the gas-phase ion-pair formation e⁻ + RhCl(CO)3 → RhCl(CO)2⁻ + CO⁺ + e⁻ by PBE0-D3(BJ)//ωB97X-D3(BJ) (remark: not checked against measurements) -> reaction threshold energy from thermochemistry at 0 K 13.12 eV
gas-phase dissociative ionization e⁻ + InMe2(hfac) → InMe2 + hfac⁺ (rearranged) + 2 e⁻, hfac: hexafluoroacetylacetonato by r2SCAN-D4//ωB97X-D3(BJ) (remark: not checked against measurements) -> reaction threshold energy from thermochemistry at 0 K 14.44 eV
the gas-phase ion-pair formation e⁻ + Sc(OMe)2 → Sc(OMe)⁺ + OCH3⁻ + e⁻ by CCSD(T)//ωB97X-D3(BJ) (remark: not checked against measurements) -> reaction threshold energy from thermochemistry at 0 K 9.64 eV
the gas-phase dissociative electron attachment e⁻ + SbS → Sb⁻ + S by CCSD(T)//ωB97X-D3(BJ) (remark: not checked against measurements) -> reaction threshold energy from thermochemistry at 0 K 2.49 eV